Calculated properties

HSE run on zinc-blende ZnS, germanium at the zinc position (GeZn), energetically preferred configuration in each charge state (remark: not checked against measurements) finished: transition level above the valence band top at a hydrostatic volume change of -1.5% (+2/+1) = 1.652 eV, transition level above the valence band top at -2% biaxial strain in the (001) plane (+2/+1) = 1.594 eV
harmonic transition-state theory on optB88-vdW//rev-vdW-DF2 run on the reaction hfac* + CH3OH* → Hhfac* + CH3O* on Ir(111), Hhfac: hexafluoroacetylacetone (enol), hfac: hexafluoroacetylacetonate (remark: the same calculation in rev-vdW-DF2 missed its lab check on barriers) finished: log10 of the backward rate constant in s⁻¹ (300 °C, per site at unit coverages) = 13.1
transition-state theory on PBEsol with r2SCAN+rVV10's prefactor run on single Al adatom at a B-type step on Al(111) with Si in every other edge site (remark: the same calculation in r2SCAN+rVV10 missed its lab check on barriers; the added element's arrangement is assumed) finished: rate per path of hopping along the step's foot (25 °C) = 1.1e+06 s⁻¹, rate per path of hopping along the step's foot (100 °C) = 2.3e+07 s⁻¹, rate per path of hopping along the step's foot (250 °C) = 7.2e+08 s⁻¹, rate per path of hopping along the step's foot (400 °C) = 4.9e+09 s⁻¹
r2SCAN with semicore states run on InGaZnO4 in the amorphous phase, O atom (bonded to 1 In, 1 Ga and 1 Zn at 1.83 to 2.04 Å), defect-free, melt-quenched sample 3 (remark: such values missed their lab check; a learned potential made the glass) finished: quadrupole coupling C_Q of ¹⁷O = 4.53 MHz
rev-vdW-DF2//r2SCAN+rVV10 run on Si(100)-(2×1), with one H on each dimer atom, reaction MoO2Br2 → MoOBr2(H)* + O* (in which its Mo-O bond parts, with what it took from the surface in brackets), 1.18 nm² cell (remark: r2SCAN+rVV10 missed its lab check on barriers) finished: activation barrier (from the adsorbed state) = 0.83 eV, transition-state energy (relative to the separated reactants) = 0.42 eV, largest barrier from a minimum on the path itself = 1.02 eV
r2SCAN+rVV10//rev-vdW-DF2 run on SiHCH3* → SiCH3* + H* on the Si-terminated tetragonal MoSi2(112) surface (remark: the same calculation in rev-vdW-DF2 missed its lab check) finished: activation barrier from the adsorbed reactant = 0.66 eV
transition-state theory on RPBE//r2SCAN+rVV10 run on clean Si(001)-2×1, reaction PH3(g) → PH2* + H* (dissociative adsorption; PH2 goes to the Si atom and H to the C atom) at the two atoms of one dimer (bare Si and bare C), 2.36 nm² cell (remark: r2SCAN+rVV10 missed its lab check on barriers) finished: log10 of the rate of crossing the barrier in s⁻¹ (from the gas at 1 Torr, per free site, 400 °C) = 0.2, log10 of the rate of crossing the barrier in s⁻¹ (from the gas at 1 Torr, per free site, 600 °C) = 0.8, log10 of the rate of crossing the barrier in s⁻¹ (from the gas at 1 Torr, per free site, 800 °C) = 1.2, log10 of the rate of crossing the barrier in s⁻¹ (from the gas at 1 Torr, per free site, 1000 °C) = 1.5
RPBE + transition-state theory with a kT/h prefactor run on regular Si-O bond near the interface of Si4O5N2 on Si(001), 0.7 Å into the Si from interface 1, total charge 0, reaction: Si-O + H2 → Si-H + H-O (remark: one path at one site in one model; not checked against measurements) finished: log10 of the zero-point-corrected forward rate per second (at 125 °C) = -0.6, log10 of the zero-point-corrected forward rate per second (at 400 °C) = 5.2, log10 of the zero-point-corrected reverse rate per second (at 125 °C) = 0.9, log10 of the zero-point-corrected reverse rate per second (at 400 °C) = 6.0
transition-state theory on r2SCAN+rVV10 run on a-SiO2 slab with 4.1 surface OH per nm², reaction O-H* + RuO4 → O-RuO3(OH)* at a full inhibitor layer of acetic acid (bound by AcOH + OH* → C2H3O2* + H2O; 3.4 per nm²), less one molecule per cell,, 1.45 nm² supercell, gas pressure 10 Pa (remark: not checked against measurements; one patch of a glass that a learned potential made; the slab has a lower form; with estimated vibrations) finished: log10 of the prefactor of the reaction from the adsorbed state in s⁻¹ (250 °C) = 11.2, log10 of the rate constant of the reaction from the adsorbed state in s⁻¹ (250 °C) = -0.3
r2SCAN+rVV10 run on uncovered Ru(0001) surface, reaction Me* → CH2* + H* (ligand's decomposition on a metal; following CH4 → Me* + H), lateral cell area of 1.01 nm² finished: C-H distance at the transition state (a bond that the reaction breaks) = 1.58 Å, lower bound on the transition state's imaginary frequency = 850 cm-1
GGA-PBEsol run on anatase TiO2 with 1 La for Ti and 1 P for Ti in 8 formula units, lowest arrangement found, stress-free (remark: the same calculation in r2SCAN+rVV10 missed its lab check; the rutile cell is partly reconstructed; the anatase cell is probably only metastable; the anatase cell is partly reconstructed; these methods wrongly put other TiO2 phases below rutile) finished: energy relative to the rutile phase = -48.1 meV per formula unit
PBE0-D3(BJ)/SMD//B3LYP-D4 run on Ge–H bond-breaking reaction between the HF2⁻ anion and the Ge model cluster GeH(GeH3)2-H with water as solvent, direct reaction in 1 M etchant without forming an adduct, 3 extra explicit solvent waters (remark: this method missed its lab check) finished: Gibbs energy of the reactant complex relative to the separated reactants (25 °C) = 28.3 kJ/mol, Gibbs energy of the transition state relative to the separated reactants (Ge-F forms, Ge-H breaks and H transfer, 25 °C) = 135.0 kJ/mol, Gibbs energy of the product complex relative to the separated reactants (25 °C) = 37.3 kJ/mol